We ran ωB97M-V/SMD//B3LYP-D4 on transition state 2 for aqueous-phase rupture of the Ge–Si bond by H₂O in a GeHF2-SiH3 cluster representing SiGe (3 further explicit waters, in pure water, associative path; at this point: Ge-Si breaks and H transfer) and found that its Wiberg bond index of the Ge–Si bond to the leaving group is 0.07, its central Ge atomic charge (IAO) is 1.60 e and its IAO charge on the leaving Si is -0.21 e.
When the first TS on the Ge–Si cleavage pathway for attack of HF together with H3O⁺ on the SiGe model cluster Ge(SiH3)(OH)2-SiH3 in water (3 further explicit waters, etchant at 1 mol/L, its parts already together, associative path; at this point: Ge-F forms and H transfer) is calculated with ωB97M-V/SMD//B3LYP-D4, the Wiberg bond index of the Ge–Si bond to the leaving group is 0.95, the central Ge atomic charge (IAO) is 0.82 e, the IAO charge on the leaving Si is 0.47 e and the forming-bond Ge–F Wiberg index is 0.17.
When the first transition state in the aqueous oxidation of the Ge-Si bond of Ge(OSiH3)(SiH3)2-SiH3 (a cluster model of SiGe under its native oxide) by peracetic acid (3 further explicit waters, etchant at 1 mol/L, multistep oxidation; at this point: Si-O forms and H transfer) is calculated with ωB97M-V/SMD//B3LYP-D4, the Wiberg bond index of the Ge–Si bond to the leaving group is 0.89, the central Ge atomic charge (IAO) is 0.23 e and the IAO charge on the leaving Si is 0.61 e.
We ran ωB97M-V/SMD//B3LYP-D4 on the second intermediate in the aqueous oxidation of the Ge-Si bond of Ge(SiH3)(OH)2-SiH3 (a cluster model of SiGe) by HO2⁻ (3 further explicit waters, etchant at 1 mol/L, multistep oxidation; at this point: with the bond whole) and found that its Wiberg bond index of the Ge–Si bond to the leaving group is 0.84, its central Ge atomic charge (IAO) is 0.76 e and its IAO charge on the leaving Si is 0.59 e.
We ran ωB97M-V/SMD//B3LYP-D4 on the first transition state for hydrolysis of the Ge-Si bond of the SiGe cluster model GeH(GeH3)2-SiH3 in aqueous solution (3 further explicit waters, in pure water, direct path with no adduct; at this point: Ge-O forms and Ge-Si breaks) and found that its Wiberg bond index of the Ge–Si bond to the leaving group is 0.11, its central Ge atomic charge (IAO) is 0.47 e, its IAO charge on the leaving Si is -0.29 e and its forming-bond Ge–O Wiberg index is 0.50.
We ran ωB97M-V/SMD//B3LYP-D4 on the first transition state in the aqueous oxidation of the Ge-Si bond of Ge(SiH3)(OH)2-SiH3 (a cluster model of SiGe) by HO2⁻ (no further explicit waters, etchant at 1 mol/L, multistep oxidation; at this point: Si-O forms) and found that its Wiberg bond index of the Ge–Si bond to the leaving group is 0.93, its central Ge atomic charge (IAO) is 0.83 e and its IAO charge on the leaving Si is 0.44 e.
When the second transition state for Ge–Si bond cleavage by aqueous F⁻ in the SiGe cluster model Ge(OH)2F-SiH3 (3 further explicit waters, etchant at 1 mol/L, associative path; at this point: Ge-Si breaks) is calculated with ωB97M-V/SMD//B3LYP-D4, the Wiberg bond index of the Ge–Si bond to the leaving group is 0.11, the central Ge atomic charge (IAO) is 1.85 e and the IAO charge on the leaving Si is -0.25 e.